First-principles data

Calculations on Ti6CrMn3Ir2 [Amm2, no. 38] with DFT-HSE06 yield a ΔE_f of -0.26 eV per atom.

With DFT-r2SCAN, we obtain for the (110) facet of Sc3RuAg2 [P4/mmm, no. 123] (9.2 Å film) an avg. NN distance r_NN of 2.778 angstrom, an extent of the slab's atomic coordinates along the surface normal of 7.064 angstrom and a minimum atomic pair distance r_min of 2.609 angstrom.

With HISS, we obtain for the (100) surface of Ag2In3 [C2/m] (9.0 Å film) a calculated band gap E_g of 0.00 eV.

With DFT-r2SCAN, we obtain for the (110) facet of TiNb2Mo [Fm-3m, no. 225] (9.1 Å film) a calculated band gap E_g of 0.00 eV.